Calculated properties

Crystal	System	Functional	Result
second intermediate in the aqueous cleavage of the Si-N bond of Si(NHSiH3)2(OH)-NHSiH3 (a cluster model of silicon nitride) by water (helped by F⁻)	3 further explicit waters, etchant at 1 mol/L, associative path; at this point: adduct	ωB97M-V/SMD//B3LYP-D4	WBI(Si–N_leaving) 0.37; net atomic charge of the silicon centre from intrinsic atomic orbitals 1.75 e; q_IAO(leaving N) -0.95 e
the fourth transition state in the aqueous cleavage of the Si-N bond of Si(NH2)2-NH in the ring Si(NH2)2NH(SiH2NH) (a cluster model of silicon nitride) by acid hydrolysis with H3O⁺	3 further explicit waters, etchant at 1 mol/L, associative path; at this point: 2 H transfers	ωB97M-V/SMD//B3LYP-D4	WBI(Si–N_leaving) 0.51; net atomic charge of the silicon centre from intrinsic atomic orbitals 1.75 e; q_IAO(leaving N) -1.05 e
the second intermediate in the aqueous cleavage of the Si-N bond of Si(NHSiH3)2(NH2)-NH2 (a cluster model of silicon nitride) by water (helped by H2PO4⁻)	3 further explicit waters, etchant at 1 mol/L, associative path; at this point: adduct	ωB97M-V/SMD//B3LYP-D4	WBI(Si–N_leaving) 0.46; net atomic charge of the silicon centre from intrinsic atomic orbitals 1.73 e; q_IAO(leaving N) -0.77 e; WBI of the newly formed Si–O bond 0.66
second intermediate in the aqueous cleavage of the Si-N bond of Si(NHSiH3)3-NH2 (a cluster model of silicon nitride) by HF with H3O⁺	3 further explicit waters, etchant at 1 mol/L, its parts already together, associative path; at this point: adduct	ωB97M-V/SMD//B3LYP-D4	WBI(Si–N_leaving) 0.46; net atomic charge of the silicon centre from intrinsic atomic orbitals 1.76 e; q_IAO(leaving N) -0.77 e; WBI of the newly formed Si–F bond 0.45